{"compound": "(001) LaI4 surface", "space_group": "P-1, triclinic", "method": "band alignment in G0W0 (on r2SCAN's bands)", "ionisation energy by G0W0 [eV]": 7.62, "electron affinity by G0W0 [eV]": 4.76}